DFT results

Crystal  Space group  Case  Method  Remark  Result
Cu2MoBr6  R-3  +1.2% biaxial strain in the (0001) plane  r2SCAN  -  net moment 0.22 μB per atom
Al5ScN6  P-4m2, #115  +0.8% biaxial strain in the (110) plane  r2SCAN  -  lowest optical phonon at the zone centre (negative if imaginary) 124.5 cm⁻¹; mean lattice thermal conductivity at 300 K 107.2 W/(m K); lattice thermal conductivity across the c axis at 300 K 136.5 W/(m K); lattice thermal conductivity along the c axis at 300 K 48.62 W/(m K); mean lattice thermal conductivity at 300 K with a single isotope of each element 107.3 W/(m K)
Ga2InBAs4  R3m, #160  -  PET-MAD-S 1.6 (machine-learned potential)  -  bulk modulus 69 GPa
Sc3Pt2Au  P4/mmm  -  r2SCAN  -  calculated band gap 0.00 eV
CsZnSbBrCl5  P1  -  DD-r2SCANH  -  calculated band gap 5.50 eV
Pb6S5  C2/m, #12  +2% biaxial strain in the (001) plane  r2SCAN  -  volume 28.2 Å³ per atom
AuAgBaSiSe4  C2, #5  -  PBEsol  -  hole mass (harmonic mean over directions) 0.336 m_e; shear modulus (Hill average) 11.84 GPa; Young's modulus (Hill average) 32.03 GPa; highest zone-centre vibration of the computed cell 411.1 cm⁻¹; energy of mixing from BaAu2SiSe4 and BaAg2SiSe4 in the I222 structure 1.415 meV/atom; Poisson's ratio (Hill average) 0.352
Ba3STe2  P-3m1, #164  -  ωB97X  -  calculated smallest direct gap 7.119 eV
NaSbS2  R3m  -  PBEsol  -  energy of formation -0.65 eV per atom
ZnCuTi2  I4/mmm, #139  -  HSE06  -  calculated band gap 0.00 eV
K5RbP2  P3m1, #156  -  Hartree-Fock  -  lowest optical phonon at the zone centre (negative if imaginary) 49.61 cm⁻¹
wurtzite indium mononitride  -  -2.4% uniaxial strain along [11-20], other dimensions held  r2SCAN  -  lowest optical phonon at the zone centre (negative if imaginary) 82.61 cm⁻¹
YSi2  P6/mmm  +3.6% uniaxial strain along [1-100], other dimensions held  r2SCAN+rVV10  doubtful  energy relative to the unstrained cell 6.307 meV/atom
RhBa2  P63mc, #186  -  PET-OMat-S (machine-learned potential)  -  lowest optical phonon at the zone centre (negative if imaginary) -25.05 cm⁻¹
Bi2RbCsS4  C2, #5  +3.6% shear strain between [100] and [010]  HSE06  -  calculated smallest direct gap 2.764 eV; energy relative to the unstrained cell 0.906 meV/atom; shear stress 0.215 GPa
Sc2PC  R-3m  on the lattice of Sc2PO  PBEsol  -  resistivity from phonons at 300 K (in the basal plane) 12.39 μΩ cm; resistivity from phonons at 300 K (along c) 15.41 μΩ cm; electron-phonon coupling constant λ 0.364; electrons' mean free path at 300 K 8.328 nm
AlBiPAs  Cc, #9  -  rVV10  -  energy of formation -0.13 eV per atom
GaLiSSe  Cm, #8  -  rVV10  -  mean distance from the Li site to its 4 nearest neighbours 2.531 Å
Lu2HfN3  P-3m1  -  PET-OMat-S (machine-learned potential)  -  shear modulus (Hill average) 155.5 GPa; Young's modulus (Hill average) 374.0 GPa; elastic constant C11 411.5 GPa; elastic constant C12 105.8 GPa; elastic constant C13 110.5 GPa; elastic constant C33 411.3 GPa
InBiBa2S5  Cmc21, #36  -  HSE06  -  lowest optical phonon at the zone centre (negative if imaginary) 28.95 cm⁻¹
Zn3MgO2S2  Pmm2, #25  -  PBEsol  -  mean electronic relative permittivity 7.023; long-wavelength refractive index (mean over directions) 2.650
orthorhombic LaGaO3  Pnma  +0.75% biaxial strain in the (001) plane  r2SCAN  -  energy relative to the unstrained cell 1.162 meV/atom; mean in-plane stress, positive in tension 2.090 GPa
Zn3Al  R-3m, #166  +3% biaxial strain in the (0001) plane  LDA  -  density of states within about 0.2 eV of the Fermi level 0.283 states/eV per atom
AlSc3N4  Pm-3m, #221  +1.5% biaxial strain in the (001) plane  rSCAN  -  volume 11.0 Å³ per atom